Calculated properties

| Formula | Symmetry | Case | Functional | Remark | Energy of the lowest plasmon for the best-conducting or the mean polarisation [eV] |
|---|---|---|---|---|---|
| Mg-Cu-In-Sn compound Mg4Cu4InSn3 | #215 | - | r2SCAN, for the best-conducting or the mean polarisation | - | 2.17 |
| yttrium arsenide (Y5As3) | #193 | - | r2SCAN, for the best-conducting or the mean polarisation | above a zero of ε1 at 1.21 eV that is too damped to count | 15.46 |
| lanthanum titanium tungsten oxide (La4Ti2W7O27) | #150 | wavelength: 633, thickness: 10 | r2SCAN, for the best-conducting or the mean polarisation | - | 2.19 |
| strontium ruthenium silicide (Sr4RuSi) | #129 | wavelength: 633, thickness: 10 | PBEsol, for the best-conducting or the mean polarisation | above a zero of ε1 at 4.59 eV that is too damped to count | 7.26 |